With r2SCAN+D3(BJ), we obtain for Br8 C10 N2 [P2$_{1}$/c] a volume per atom of 21 Å³ per atom.

With DFT-LDA, we obtain for Mo2 Nb4 W3 [P$\bar{3}$m1] a volume per atom of 16 Å³ per atom.

With PET-OMat-S (machine-learned potential), we obtain for As2 Cd1 Si1 [Pmn2$_{1}$] a volume per atom of 25 Å³ per atom.

With EAM (force field), we obtain for Mo1 Ta6 W5 [Immm] a volume per atom of 17 Å³ per atom.

With HSE06+D3, we obtain for Cd1 F1 O2 Sb1 [P2$_{1}$/m] (+2% [010] uniaxial strain) a volume per atom of 16 Å³ per atom.

Calculations on Br2 Cl2 Cs1 Lu1 [R3m] (at 1 GPa) with SevenNet-l3i5 (machine-learned potential) yield a volume per atom of 33 Å³ per atom.

Calculations on Si3 Sn1 [P$\bar{4}$m2] with GFN1-xTB (tight binding) yield a volume per atom of 24 Å³ per atom.

With hybrid DFT (HSE06), we obtain for Pb1 Pt1 Ti1 [F$\bar{4}$3m] a volume per atom of 20 Å³ per atom.

With HISS, we obtain for Cu1 O2 Sr1 [Cmcm] (+1% [010] uniaxial strain) a volume per atom of 14 Å³ per atom.

With DFT (r2SCAN), we obtain for Mo1 Pt4 Si6 W1 [Pm] ((001) biaxial strain, ε = -1%) a volume per atom of 15 Å³ per atom.

With r2SCAN+D3(BJ), we obtain for Br3 V1 [C2/m] (treated as non-magnetic) a volume per atom of 25 Å³ per atom.

With DFT-LDA, we obtain for Ba1 Cd1 Ga2 Zn1 [Imm2] a volume per atom of 22 Å³ per atom.

With DFT (PBEsol), we obtain for TaNiB [Cmcm] a volume per atom of 11 Å³ per atom.

Calculations on F1 S1 Sc1 [Pmmn] with SevenNet-l3i5+D3(BJ) (machine-learned potential) yield a volume per atom of 18 Å³ per atom.

With DFT (PBEsol), we obtain for Co2 Ni3 Pt2 [C2/m] a volume per atom of 12 Å³ per atom.

With DFT (PBEsol), we obtain for Ir4 Si5 V1 [P3m1] a volume per atom of 15 Å³ per atom.